Task: estimate the r²SCAN result for SrMg3(CO3)4 [R32].
Answer: largest shear thickness coupling k2 7.3 %, largest clamped film e31f 0.79 C/m² and largest harvesting figure 9.0 GPa

Task: estimate the r2SCAN+U and HSE06 result for Al3CrO6 [Pc].
Answer: largest shear thickness coupling k2 0.8 %, largest clamped film e31f 0.31 C/m² and largest harvesting figure 1.0 GPa

Task: estimate the r2SCAN+U and HSE06 result for MnFeV4O12 [C2].
Answer: largest shear thickness coupling k2 0.4 %, largest clamped film e31f 0.17 C/m² and largest harvesting figure 0.38 GPa

Task: estimate the r2SCAN+rVV10 and r2SCAN result for AgCd2GaSe4 [I-42m].
Answer: largest shear thickness coupling k2 3.1 %, largest clamped film e31f 0.27 C/m² and largest harvesting figure 0.8 GPa

Task: estimate the r²SCAN result for Ti3TeO8 [P1].
Answer: largest shear thickness coupling k2 5.2 %, largest clamped film e31f 0.30 C/m² and largest harvesting figure 1.6 GPa

Q: What does r²SCAN give for YBi3V4O16 [C222]?
A: The largest shear thickness coupling k2 is 0.2 %, the largest clamped film e31f is 0.21 C/m² and the largest harvesting figure is 0.15 GPa.

Task: estimate the r²SCAN result for ScIn(PO4)2 [I-4m2].
Answer: largest shear thickness coupling k2 0.9 %, largest clamped film e31f 0.32 C/m² and largest harvesting figure 1.2 GPa

Q: What does r2SCAN+rVV10 and r2SCAN give for SnSbBS4 [P21]?
A: The largest shear thickness coupling k2 is 2.0 %, the largest clamped film e31f is 0.62 C/m² and the largest harvesting figure is 0.87 GPa.

Task: estimate the r2SCAN+rVV10 and r2SCAN result for PtP2S6 [C2].
Answer: largest shear thickness coupling k2 0.9 %, largest clamped film e31f 0.25 C/m² and largest harvesting figure 0.63 GPa

Q: What does r²SCAN give for HgB4O7 [Pmn2_1]?
A: The largest shear thickness coupling k2 is 6.8 %, the largest clamped film e31f is 1.16 C/m² and the largest harvesting figure is 11.8 GPa.

Task: estimate the r²SCAN result for ZnSc2GeO6 [R3].
Answer: largest shear thickness coupling k2 4.3 %, largest clamped film e31f 0.95 C/m² and largest harvesting figure 4.9 GPa

Task: estimate the r²SCAN result for Zn2Ge2As3P [C2].
Answer: largest shear thickness coupling k2 0.2 %, largest clamped film e31f 0.16 C/m² and largest harvesting figure 0.2 GPa

Q: What does r2SCAN+rVV10 and r2SCAN give for La3MgAlSe7 [P63]?
A: The largest shear thickness coupling k2 is 19.3 %, the largest clamped film e31f is 1.34 C/m² and the largest harvesting figure is 8.7 GPa.

Q: What does r2SCAN+U and HSE06 give for Fe5Si3O12 [Cc]?
A: The largest shear thickness coupling k2 is 0.1 %, the largest clamped film e31f is 0.09 C/m² and the largest harvesting figure is 0.05 GPa.

Q: What does r2SCAN and HSE06 give for Sr2YCu2AlO7 [Ima2]?
A: The largest shear thickness coupling k2 is 1.1 %, the largest clamped film e31f is 0.41 C/m² and the largest harvesting figure is 1.2 GPa.

Q: What does r²SCAN give for SrHfGe2O7 [C2]?
A: The largest shear thickness coupling k2 is 7.0 %, the largest clamped film e31f is 0.97 C/m² and the largest harvesting figure is 6.7 GPa.